DFT results

We ran PBE on BaCaYAsO6 (space group F-43m) and found that its lattice constant a is 8.161 Å, its density is 5.343 g/cm³ and its mean distance to the nearest neighbour is 2.108 Å. When anti-Ruddlesden-Popper Ca4P2O (biaxial ε∥ = +1.5%, (110) plane) is calculated with LDA, the volume is 20.9 Å³ per atom. We ran MACE-MPA-0 (machine-learned potential) on Ba2ZrHfO6 (space group P4/mmm, tetragonal) and found that its formation energy is -3.45 eV per atom. We ran r2SCAN on HgCd4S3Se2 (space group R3m, rhombohedral) (remark: doubtful: it includes the strain energy of another functional's geometry) and found that its formation energy is -0.66 eV per atom.